First-principles data

the study of a defect (r²SCAN+rVV10, against HSE06's band edges) run on MoS2 (P63/mmc), As on S's site finished: defect formation energy at mid-gap under the most favorable growth conditions = 0.32 eV
the study of a defect (r²SCAN, against HSE06's band edges) run on Ca5Ge3O11 (P-1), N_{O} finished: defect formation energy at mid-gap under the most favorable growth conditions = 2.11 eV
the study of a defect (r²SCAN, against HSE06's band edges) run on monoclinic Cu2SiS3 (Cc), Ti_{Si} finished: defect formation energy at mid-gap under the most favorable growth conditions = 0.47 eV
the study of a defect (r²SCAN, against HSE06's band edges) run on ZnIn4P4S (R3m), interstitial H finished: defect formation energy at mid-gap under the most favorable growth conditions = 1.43 eV
the study of a defect (r²SCAN+rVV10, against HSE06's band edges) run on As4S3 (Pnma), Mg_{i} finished: defect formation energy at mid-gap under the most favorable growth conditions = 2.41 eV, energy to form the interstitial from its elemental reservoir at a mid-gap Fermi level = -0.66 eV
the study of a defect (r²SCAN, against HSE06's band edges) run on Bi2Mg4O9 (P-3c1), Zn_{i} finished: defect formation energy at mid-gap under the most favorable growth conditions = 0.53 eV, energy to form the interstitial from its elemental reservoir at a mid-gap Fermi level = -2.63 eV
the study of a defect (r²SCAN+rVV10, against HSE06's band edges) run on Sn(SCN)F (Pnma), interstitial Ga finished: defect formation energy at mid-gap under the most favorable growth conditions = 2.94 eV, energy to form the interstitial from its elemental reservoir at a mid-gap Fermi level = 1.36 eV
the study of a defect (r²SCAN, against HSE06's band edges) run on InS (Pnnm), Pd_{In} finished: defect formation energy at mid-gap under the most favorable growth conditions = 2.79 eV